DFT (PBEsol) run on PbTaNbV2O11 (R3m) (remark: doubtful: the cell and its end members may not have kept one structure) finished: energy of mixing from PbTa2V2O11 and PbNb2V2O11 in the R-3m structure = -0.905 meV/atom
r2SCAN+SOC run on TiPd₉Al₂ (P4/mmm, No. 123), Ag_Pd defect (site 3 of 4), on 1 of 36 sublattice sites (remark: doubtful: it includes the strain energy of another functional's geometry) finished: substitution energy = 0.4 eV
MACE-MPA-0 (machine-learned potential) run on NbRhAs2 (Pnma) finished: bulk modulus = 149 GPa
N12-SX run on Hf₄PtS₁₀ (C2/m, No. 12), 2D slab, N = 2 layers finished: calculated smallest direct gap = 2.194 eV
hybrid DFT (HSE06) run on VPt₃(311) surface (Pm3̄m, No. 221), slab thickness = 7.0 Å finished: calculated band gap = 0.0 eV
PET-OMAD-S (machine-learned potential) run on IrPdZnSn (I4̄m2, No. 119), neutral Zn_Ir defect, relative to the pure elements, supercell of 32 atoms finished: defect formation energy = 0.8 eV
hybrid DFT (HSE06) run on Y₃Sc₂, (001)-cut slab, ~8 Å thick ({11-21} of the parent hexagonal lattice), outermost Sc replaced by La finished: density of states within about 0.2 eV of the Fermi level = 1.146 states/eV per atom
DFT (r2SCAN) run on Sr₂TaTiNi₂As₄ (C222, No. 21) finished: energy of formation = -0.9 eV per atom
DFT (PBEsol) run on SnSi3 (P3m1), neutral Sn vacancy (site 2 of 2), 32-atom cell (remark: doubtful: a label or description may not fit the structure that was computed) finished: density of states within about 0.4 eV of the Fermi level = 0.165 states/eV per atom
TPSS run on BaSrCaTaO6 (Cm) finished: density of states within about 0.4 eV of the Fermi level = 0.881 states/eV per atom
DFT (PBEsol) run on Ta5Mo4 (I4/mmm), (101) surface, 12.1 Å film finished: density of states within about 0.2 eV of the Fermi level = 0.858 states/eV per atom
mBEEF run on MnIrPt2 (P4/mmm) finished: density of states within about 0.4 eV of the Fermi level = 0.742 states/eV per atom, largest spin moment on one atom = 3.860 μB
DFT (PBEsol) run on Ta₂Ru₃Co₃ (P4̄m2, No. 115), Zr_Ta defect (next to 8 Co and 4 Ru), on 1 of 8 sublattice sites finished: density of states within about 0.4 eV of the Fermi level = 1.138 states/eV per atom
DFT (PBEsol) run on BaSr4Ca8 (C2/m), (100) surface, 6.3 Å film finished: mean distance to the nearest neighbour = 3.698 Å, distance between the film's outermost nuclei = 7.430 Å, shortest distance between two atoms = 3.515 Å
mBEEF run on ordered Mg₀.₄Cd₀.₆Se (I4̄m2, No. 119), As_Se defect (site 1 of 3), on 1 of 25 sublattice sites (remark: doubtful: it includes the strain energy of another functional's geometry) finished: substitution energy = 2.4 eV
PET-OMat-S (machine-learned potential) run on WPt₆Cu (P4/mmm, No. 123), Ag_Cu defect, on 1 of 4 sublattice sites finished: substitution energy = 0.4 eV
revTPSS run on Li₄Ag₃ (I4/mmm, No. 139) finished: density of states within about 0.4 eV of the Fermi level = 0.315 states/eV per atom
hybrid DFT (HSE06) run on zinc aluminate spinel, Nb_Al defect, on 1 of 8 sublattice sites finished: calculated widest gap near the Fermi level = 3.455 eV, calculated gap between filled and empty levels = 1.695 eV, net spin moment of the cell = 2 μB, largest spin moment on one atom = 1.489 μB
DFT (r2SCAN) run on TiWN (I41md) finished: density of states within about 0.2 eV of the Fermi level = 0.497 states/eV per atom
rev-vdW-DF2 run on ordered Hf₀.₂₅Zr₀.₅Ti₀.₂₅Si₂ (Amm2, No. 38), W_Zr defect, on 1 of 8 sublattice sites (remark: doubtful: it includes the strain energy of another functional's geometry) finished: substitution energy = 2.8 eV
DFT (PBEsol) run on BaVAsO6 (P312) (remark: without LO-TO splitting) finished: top optical phonon = 714 cm⁻¹
hybrid DFT (HSE06) run on YFe2Ge2 (I4/mmm), (100) surface, 3.9 Å film (remark: doubtful) finished: work function = 4.3 eV
DFT (r2SCAN) run on Zr₈RhPd₃ (P4/mmm, No. 123) finished: density of states within about 0.4 eV of the Fermi level = 0.712 states/eV per atom
hybrid DFT (HSE06) run on Ni₄CuRhAl₈ (Cmmm, No. 65) finished: density of states within about 0.4 eV of the Fermi level = 0.434 states/eV per atom, energy of mixing from Ni2CuAl4 and Ni2RhAl4 in the I4/mmm structure = 15.16 meV/atom